Simulation summary

Fe₄O₃S₃ (space group R32)
functional: TPSS
remark: not the ground state; doubtful: it includes the strain energy of another functional's geometry
formation energy: -0.63 eV per atom

Mo₃WS₈ (space group Imm2), +2% biaxial strain parallel to (010), zero out-of-plane strain
functional: PET-OMat-S+D3(BJ) (machine-learned potential)
energy relative to the unstrained cell: 11.64 meV/atom
mean in-plane stress, positive in tension: 5.112 GPa

RbMgBO₃ (space group P6₃/mmc)
functional: MACE-MPA-0 (machine-learned potential)
shear modulus (Hill average): 37.24 GPa
Young's modulus (Hill average): 98.05 GPa
Poisson's ratio (Hill average): 0.317

KLaHf₂O₆ (space group Amm2)
functional: DFT (PBEsol)
volume: 13.6 Å³ per atom